Computed values

amorphous Ga-Zn oxide (Ga:Zn = 5:1), Ga atom (bonded to 4 O; to 5 O without the defect; 2.42 Å from the defect) at an O vacancy (charge +2; the missing O was bonded to 2 Ga and 2 Zn; nearest metals Ga at 2.2 Å, Ga at 2.4 Å, Zn at 2.5 Å, Zn at 2.8 Å and Ga at 3.4 Å); r2SCAN meta-GGA (remark: such values missed their lab check; a learned potential made the glass); quadrupole coupling C_Q of ⁷¹Ga: 24.5 MHz; field-gradient asymmetry η: 0.76
amorphous Ga-Zn oxide (Ga:Zn = 2:1), Ga atom (bonded to 4 O; 2.86 Å from the defect) at interstitial H (charge -1; as a hydroxyl; nearest metals Ga at 2.3 Å, Zn at 2.5 Å, Ga at 2.7 Å, Zn at 2.8 Å and Ga at 2.9 Å); r2SCAN meta-GGA (remark: such values missed their lab check; a learned potential made the glass; metals trap two of the electrons); quadrupole coupling C_Q of ⁷¹Ga: 14.3 MHz; field-gradient asymmetry η: 0.58
a-InGaO (In:Ga = 1:5), Ga atom (bonded to 4 O; 3.02 Å from the defect) at an O vacancy holding one H (charge -1; as H on metal; the missing O was bonded to 3 Ga; nearest metals Ga at 1.7 Å, Ga at 1.8 Å, Ga at 2.2 Å, In at 3.2 Å and Ga at 3.4 Å); r2SCAN meta-GGA (remark: such values missed their lab check; a learned potential made the glass; metals trap two of the electrons, and in HSE06 such forms are almost never as stable as charge +1); quadrupole coupling C_Q of ⁷¹Ga: 15.0 MHz; field-gradient asymmetry η: 0.47
amorphous Ga2O3, Ga atom (bonded to 4 O; 3.15 Å from the defect) at an O vacancy (charge +2; the missing O was bonded to 2 Ga; nearest metals Ga at 2.5 Å, Ga at 2.9 Å, Ga at 3.2 Å, Ga at 3.4 Å and Ga at 3.6 Å); LAK on r²SCAN geometries (remark: such values missed their lab check; a learned potential made the glass; includes a lasting rearrangement of the glass); quadrupole coupling C_Q of ⁷¹Ga: 24.9 MHz